First-principles data

1. bare Cu(111), reaction HfCp(NMe2)3 → Hf(NMe2)3* + C5H5* (HfCp(NMe2)3 = (cyclopentadienyl)tris(dimethylamido)hafnium), 0.88 nm² cell, gas at 10 Pa: transition-state theory on rev-vdW-DF2//r2SCAN+rVV10 (remark: this method missed its lab check on sticking probabilities; a lower path may exist; crowded by its periodic images; the product can fall back, so it assumes a further step that takes 1 s; with estimated vibrations) log10 of the net turnover frequency in s⁻¹ at 150 °C, neglecting competing reactions -9.2, log10 of the net turnover frequency in s⁻¹ at 250 °C, neglecting competing reactions -8.5, log10 of the net turnover frequency in s⁻¹ at 350 °C, neglecting competing reactions -8.2, log10 of the net turnover frequency in s⁻¹ at 450 °C, neglecting competing reactions -9.0